{"compound": "LaO₆Ta₂", "space_group": "C2/m", "method": "r2SCAN", "44 component of the elastic stiffness tensor in Voigt notation [GPa]": 61.3, "55 component of the elastic stiffness tensor in Voigt notation [GPa]": 68.7, "66 component of the elastic stiffness tensor in Voigt notation [GPa]": 45.1, "15 component of the elastic stiffness tensor in Voigt notation [GPa]": 31.8, "25 component of the elastic stiffness tensor in Voigt notation [GPa]": 19.3, "35 component of the elastic stiffness tensor in Voigt notation [GPa]": -5.5}
{"compound": "Ge₂Pd₃Y₂", "space_group": "C2/m", "method": "r2SCAN", "44 component of the elastic stiffness tensor in Voigt notation [GPa]": 57.6, "55 component of the elastic stiffness tensor in Voigt notation [GPa]": 35.1, "66 component of the elastic stiffness tensor in Voigt notation [GPa]": 56.7, "15 component of the elastic stiffness tensor in Voigt notation [GPa]": -3.1, "25 component of the elastic stiffness tensor in Voigt notation [GPa]": -10.8, "35 component of the elastic stiffness tensor in Voigt notation [GPa]": 15.6}
{"compound": "Ag₂Ba₃Zn₄", "space_group": "C2/m", "method": "r2SCAN", "11 component of the elastic stiffness tensor in Voigt notation [GPa]": 42.8, "12 component of the elastic stiffness tensor in Voigt notation [GPa]": 28.3, "13 component of the elastic stiffness tensor in Voigt notation [GPa]": 26.6, "22 component of the elastic stiffness tensor in Voigt notation [GPa]": 55.4, "23 component of the elastic stiffness tensor in Voigt notation [GPa]": 29.0, "33 component of the elastic stiffness tensor in Voigt notation [GPa]": 45.6}
{"compound": "Fe₂Na₄O₅", "space_group": "P2₁/c", "method": "r²SCAN+U", "11 component of the elastic stiffness tensor in Voigt notation [GPa]": 106, "12 component of the elastic stiffness tensor in Voigt notation [GPa]": 49.1, "13 component of the elastic stiffness tensor in Voigt notation [GPa]": 46.7, "22 component of the elastic stiffness tensor in Voigt notation [GPa]": 111, "23 component of the elastic stiffness tensor in Voigt notation [GPa]": 35.9, "33 component of the elastic stiffness tensor in Voigt notation [GPa]": 106}
{"compound": "La₄SbSe₂Sn", "space_group": "P2/m", "method": "r²SCAN+rVV10", "11 component of the elastic stiffness tensor in Voigt notation [GPa]": 101, "12 component of the elastic stiffness tensor in Voigt notation [GPa]": 33.1, "13 component of the elastic stiffness tensor in Voigt notation [GPa]": 44.8, "22 component of the elastic stiffness tensor in Voigt notation [GPa]": 105, "23 component of the elastic stiffness tensor in Voigt notation [GPa]": 47.5, "33 component of the elastic stiffness tensor in Voigt notation [GPa]": 92.2}
{"compound": "Co₂PtSi₂", "space_group": "P4/mbm", "method": "r2SCAN", "11 component of the elastic stiffness tensor in Voigt notation [GPa]": 382, "12 component of the elastic stiffness tensor in Voigt notation [GPa]": 200, "13 component of the elastic stiffness tensor in Voigt notation [GPa]": 148, "33 component of the elastic stiffness tensor in Voigt notation [GPa]": 376, "44 component of the elastic stiffness tensor in Voigt notation [GPa]": 75.6, "66 component of the elastic stiffness tensor in Voigt notation [GPa]": 93.4}
{"compound": "Al₈BaPd₄", "space_group": "I4/mmm", "method": "r2SCAN", "11 component of the elastic stiffness tensor in Voigt notation [GPa]": 230, "12 component of the elastic stiffness tensor in Voigt notation [GPa]": 50.4, "13 component of the elastic stiffness tensor in Voigt notation [GPa]": 55.6, "33 component of the elastic stiffness tensor in Voigt notation [GPa]": 228, "44 component of the elastic stiffness tensor in Voigt notation [GPa]": 56.3, "66 component of the elastic stiffness tensor in Voigt notation [GPa]": 55.3}
{"compound": "Y5Ga6", "space_group": "Cmmm", "method": "r2SCAN", "11 component of the elastic stiffness tensor in Voigt notation [GPa]": 151, "12 component of the elastic stiffness tensor in Voigt notation [GPa]": 34.3, "13 component of the elastic stiffness tensor in Voigt notation [GPa]": 47.3, "22 component of the elastic stiffness tensor in Voigt notation [GPa]": 158, "23 component of the elastic stiffness tensor in Voigt notation [GPa]": 44.4, "33 component of the elastic stiffness tensor in Voigt notation [GPa]": 112}
{"compound": "BaRhIrB2", "space_group": "I-4m2", "method": "r2SCAN", "11 component of the elastic stiffness tensor in Voigt notation [GPa]": 264, "12 component of the elastic stiffness tensor in Voigt notation [GPa]": 99.2, "13 component of the elastic stiffness tensor in Voigt notation [GPa]": 37.5, "33 component of the elastic stiffness tensor in Voigt notation [GPa]": 132, "44 component of the elastic stiffness tensor in Voigt notation [GPa]": 29.7, "66 component of the elastic stiffness tensor in Voigt notation [GPa]": 136}
{"compound": "MnGaTaO6", "space_group": "P42nm", "method": "r²SCAN+U", "11 component of the elastic stiffness tensor in Voigt notation [GPa]": 307, "12 component of the elastic stiffness tensor in Voigt notation [GPa]": 204, "13 component of the elastic stiffness tensor in Voigt notation [GPa]": 160, "33 component of the elastic stiffness tensor in Voigt notation [GPa]": 480, "44 component of the elastic stiffness tensor in Voigt notation [GPa]": 126, "66 component of the elastic stiffness tensor in Voigt notation [GPa]": 218}
{"compound": "In₇Sn", "space_group": "Fm-3m", "method": "r2SCAN", "remark": "elastically unstable", "11 component of the elastic stiffness tensor in Voigt notation [GPa]": 39.9, "12 component of the elastic stiffness tensor in Voigt notation [GPa]": 46.4, "44 component of the elastic stiffness tensor in Voigt notation [GPa]": 10.3}
{"compound": "Ca₂O₁₁P₃V", "space_group": "P2₁/c", "method": "r²SCAN+U", "46 component of the elastic stiffness tensor in Voigt notation [GPa]": 0.1}